monoclinic hafnium oxide, substitutional Ir impurity at the Hf site (IrHf), charge 0, spin 1/2, about C1 symmetry, nucleus: O with 1 Ir at 2.13 Å and 3 Hf at 2.17 to 2.32 Å, 2.13 Å from the atom with the most spin; r²SCAN on HSE06 geometries (remark: in a test radical the isotropic part was over 25% off the all-electron value); isotropic ¹⁷O hyperfine constant A_iso: -8.58 MHz; ¹⁷O anisotropic hfi parameter (A∥ − a)/2: -3.76 MHz
alpha-alumina in R-3c, substitutional vanadium impurity at the Al site, charge -1, spin 3/2, about C3 symmetry, nucleus: O with 3 Al at 1.81 to 1.96 Å and 1 V at 2.08 Å, 2.08 Å from the atom with the most spin, mean of 3 alike; HSE06; isotropic ¹⁷O hyperfine constant A_iso: 0.91 MHz; ¹⁷O anisotropic hfi parameter (A∥ − a)/2: 0.61 MHz; ¹⁷O quadrupolar coupling constant CQ: 2.53 MHz; ηQ: 0.65; Voronoi spin population of the atom: 0.035 electrons; p-orbital spin population in the atom's PAW sphere: 0.003 electrons
ordered Hf0.5Zr0.5O2 in Pc, substitutional Cr impurity at the Hf site (CrHf), polar orthorhombic phase, Hf and Zr in alternate (001) planes, charge 0, spin 1, about C1 symmetry, nucleus: O with 1 Cr at 1.79 Å, 1 Hf at 2.32 Å and 1 Zr at 2.32 Å, 1.79 Å from the atom with the most spin; PBEsol on HSE06 geometries; isotropic ¹⁷O hyperfine constant A_iso: 2.89 MHz; ¹⁷O anisotropic hfi parameter (A∥ − a)/2: -6.93 MHz; ¹⁷O quadrupolar coupling constant CQ: 3.75 MHz; Voronoi spin population of the atom: -0.015 electrons
hafnon (hafnium silicate), Si–B defect pair (SiHf–BSi), charge -2, spin 1/2, about Cs symmetry, nucleus: O with 1 Si at 1.61 Å and 1 Hf at 2.10 Å, 2.37 Å from the atom with the most spin, mean of 2 alike; DD-PBE0 on HSE06 geometries; isotropic ¹⁷O hyperfine constant A_iso: -83.3 MHz; ¹⁷O anisotropic hfi parameter (A∥ − a)/2: -6.08 MHz; ¹⁷O quadrupolar coupling constant CQ: -3.38 MHz; Voronoi spin population of the atom: 0.055 electrons
alpha-quartz SiO2 in P3221, N on O's site next to interstitial Na, charge -1, spin 1/2, about C1 symmetry, nucleus: O with 2 Si at 1.60 to 1.66 Å, 1.66 Å from the atom with the most spin; HSE06 (remark: this charge is never the stable one); isotropic ¹⁷O hyperfine constant A_iso: -30.8 MHz; ¹⁷O anisotropic hfi parameter (A∥ − a)/2: -4.15 MHz; ¹⁷O quadrupolar coupling constant CQ: -5.42 MHz; ηQ: 0.42; Voronoi spin population of the atom: 0.032 electrons; integrated s spin density inside the atomic PAW sphere: 0.003 electrons
magnesium oxide (MgO), substitutional Ni impurity at the Mg site (NiMg), charge -1, spin 1/2, about D2h symmetry, nucleus: O with 5 Mg at 2.05 to 2.09 Å and 1 Ni at 2.15 Å, 2.15 Å from the atom with the most spin, mean of 2 alike; PBEsol on HSE06 geometries (remark: not a gapped ground state in this method); isotropic ¹⁷O hyperfine constant A_iso: -27.3 MHz; ¹⁷O anisotropic hfi parameter (A∥ − a)/2: -5.48 MHz; ¹⁷O quadrupolar coupling constant CQ: -1.28 MHz; Voronoi spin population of the atom: 0.028 electrons
alpha-quartz germanium dioxide, vacancy–Hf defect pair (VO–HfGe), charge +1, spin 1/2, about C1 symmetry, nucleus: O with 2 Ge at 1.74 to 1.78 Å, 1.78 Å from the atom with the most spin; DD-PBE0 on HSE06 geometries (remark: this charge is never the stable one); isotropic ¹⁷O hyperfine constant A_iso: -31.4 MHz; ¹⁷O anisotropic hfi parameter (A∥ − a)/2: -21.6 MHz; ¹⁷O quadrupolar coupling constant CQ: -6.89 MHz; Voronoi spin population of the atom: 0.119 electrons
monoclinic gallium oxide, substitutional Ir impurity at the Ga site (IrGa), charge +2, spin 1, on the Ga site with 6 O at a mean 2.00 Å, about Cs symmetry, nucleus: O with 2 Ga at 1.90 to 2.03 Å and 1 Ir at 1.94 Å, 1.94 Å from the atom with the most spin, mean of 2 alike; r²SCAN on HSE06 geometries (remark: in a test radical the isotropic part was over 25% off the all-electron value); isotropic ¹⁷O hyperfine constant A_iso: -13.4 MHz; ¹⁷O anisotropic hfi parameter (A∥ − a)/2: -13.7 MHz
m-zirconia, Sc–La defect pair (ScZr–LaZr), charge -1, spin 1/2, about C1 symmetry, nucleus: O with 1 Sc at 2.04 Å, 1 Zr at 2.09 Å, 1 O at 2.12 Å and 1 La at 2.37 Å, with the most spin; r²SCAN on HSE06 geometries (remark: this charge is never the stable one; in a test radical the isotropic part was over 25% off the all-electron value); isotropic ¹⁷O hyperfine constant A_iso: -81.7 MHz; ¹⁷O anisotropic hfi parameter (A∥ − a)/2: -75.8 MHz
hexagonal La2O3 in P-3m1, Fe on La's site, charge +1, spin 3, about Cs symmetry, nucleus: O with 1 Fe at 1.92 Å and 3 La at 2.37 Å, 1.92 Å from the atom with the most spin; PBEsol on HSE06 geometries (remark: not a gapped ground state in this method); isotropic ¹⁷O hyperfine constant A_iso: -8.64 MHz; ¹⁷O anisotropic hfi parameter (A∥ − a)/2: -2.12 MHz; ¹⁷O quadrupolar coupling constant CQ: -2.17 MHz; Voronoi spin population of the atom: 0.229 electrons
rutile titanium dioxide, substitutional Pd impurity at the Ti site (PdTi), charge -1, spin 1/2, about D2h symmetry, nucleus: O with 3 Ti at 1.94 to 1.96 Å, 4.56 Å from the atom with the most spin, mean of 2 alike; HSE06; isotropic ¹⁷O hyperfine constant A_iso: -2.33 MHz; ¹⁷O anisotropic hfi parameter (A∥ − a)/2: -0.90 MHz; ¹⁷O quadrupolar coupling constant CQ: 1.50 MHz; ηQ: 0.49; Voronoi spin population of the atom: 0.005 electrons; p-orbital spin population in the atom's PAW sphere: 0.001 electrons